Simulation summary

Formula  System  Functional  Remark  Result
the reaction N2H4* → NH2NH* + H* on Rh(211) precovered with 1.7 (MeCp) per nm²  1.78 nm² cell  rev-vdW-DF2  not checked against measurements; the layer has a lower arrangement that the search missed  reaction energy at infinite separation of the adsorbed species -0.44 eV
the reaction Hf(N(CH3)2)2(NH3)* → Hf(HN(CH3)2)(N(CH3)2)(NH2)* on Hf/N-terminated HfN(100)  -  r²SCAN+rVV10//rev-vdW-DF2  this method puts whole depositions too far uphill  reaction energy at infinite separation of the adsorbed species -0.02 eV
amorphous phase of MgSiO3  reaction Si-O + H2 → Si-H + H-O of one molecule with one Si-O bond, for cleavage of one 1.62 Å bond chosen for its low final-state energy, with attack on Si bound to 4 O and the leaving O bridging 1 Si and 2 Mg at 91° and 170° to the cleaved bond  PBE0-D3(BJ) on r²SCAN+rVV10 geometries  the same calculation in r2SCAN+rVV10 missed its lab check on reaction energies; a learned potential made the glass; other bonds change too; the search is unsure in glasses with a metal  ΔEr with respect to the isolated gas molecule and the empty glass host (exothermic if < 0) 0.28 eV
ScF3(100) at its fivefold site  ligand transfer F* + BCl3 → Cl* + BFCl2, which hands Cl to a top Sc atom (originally bonded to 5 F; already with 1 Cl in place of as many F), 1.62 nm² cell  HSE06-D3(BJ)//r²SCAN+rVV10  not checked against measurements; other bonds change too; the product has a lower form  ΔE_rxn (separated reactants → separated products) 0.14 eV; energy change on desorption of the gaseous product 0.64 eV